Computed values

With SevenNet-0 (machine-learned potential), we obtain for the calcium magnesium fluoride Ca2MgF6 (Immm, #71) a formation energy of -3.69 eV/atom.

With PET-OMat-S (machine-learned potential), we obtain for Fe2PtNi (Pmmm) a formation energy of -0.15 eV/atom.

Calculations on Ge7Si5 (Cm) with SevenNet-0 (machine-learned potential) yield a formation energy of -0.02 eV/atom.

With vdW-DF, we obtain for Mo4CoPtNi2 (P4/mmm) (remark: doubtful: it includes the strain energy of another functional's geometry) a formation energy of 0.00 eV/atom.

With DFT-PBE, we obtain for the potassium scandium iron oxide KScFe2O4 (P4/mmm, #123) a formation energy of -1.83 eV/atom.

With DFT-PBE, we obtain for GePd6Si2 (P-62m, #189) (remark: doubtful: it includes the strain energy of another functional's geometry) a formation energy of -0.57 eV/atom.

Calculations on AgTaP2 (R-3m) with DFT-PBEsol yield a formation energy of -0.16 eV/atom.

Calculations on V6FeNi intermetallic (Pm-3, #200) with DFT-r2SCAN (remark: doubtful: it includes the strain energy of another functional's geometry) yield a formation energy of -0.12 eV/atom.

Calculations on Ga4Se3Te3 (Pm, #6) with DFT-PBE (remark: doubtful: it includes the strain energy of another functional's geometry) yield a formation energy of -0.42 eV/atom.

Calculations on GeIn2O7Si (Cm, #8) with DFT (LDA) (remark: doubtful: it includes the strain energy of another functional's geometry) yield a formation energy of -2.24 eV/atom.

Calculations on inverse Heusler CoMn2Sb with DFT (LDA) (remark: doubtful: it includes the strain energy of another functional's geometry) yield a formation energy of 0.11 eV/atom.

With DFT (LDA), we obtain for the zirconium tantalum silicide ZrTa3Si4 (Pmm2, #25) (remark: doubtful: it includes the strain energy of another functional's geometry) a formation energy of -0.37 eV/atom.

With PBE+rVV10L, we obtain for ReSe2Te2W (P3m1, #156) a formation energy of -0.09 eV/atom.

Calculations on the scandium copper gallium oxide ScCu2GaO4 (P-3m1, #164) with DFT-PBE yield a formation energy of -1.83 eV/atom.

Calculations on the lanthanum scandium bismuth oxide LaScBi2O6 (R3, #146) with DFT-PBE yield a formation energy of -2.31 eV/atom.

Experiment gives BaS (Fm-3m) a formation enthalpy of -460 kJ/mol, or -2.384 eV/atom (298 K). With DFT-PBE, we obtain for barium sulfide (Pm-3m, #221) a formation energy of -1.89 eV/atom.

Calculations on the iridium nickel silicide IrNi3Si4 (Cc, #9) with DFT-PBEsol yield a formation energy of -0.64 eV/atom.

Calculations on the molybdenum rhenium selenide MoReSe4 (P-6m2, #187) with DFT (LDA) (remark: doubtful: it includes the strain energy of another functional's geometry) yield a formation energy of -0.40 eV/atom.

Calculations on Cd2SSe (R-3m, #166) with DFT-PBEsol yield a formation energy of -0.49 eV/atom.

Calculations on PbCdSe2 (P4/mmm) with DFT-PBEsol yield a formation energy of -0.45 eV/atom.

With DFT (LDA), we obtain for half-Heusler ScNiSb (F-43m) a formation energy of -0.99 eV/atom.

Calculations on the tin silicide Sn3Si7 (R3m, #160) with PET-OMat-S (machine-learned potential) yield a formation energy of 0.15 eV/atom.

With LAK, we obtain for TiWPtCu (P4mm) (remark: doubtful: it includes the strain energy of another functional's geometry) a formation energy of -0.15 eV/atom.

With DFT-PBE, we obtain for TaSbO5 (Cmcm) a formation energy of -1.86 eV/atom.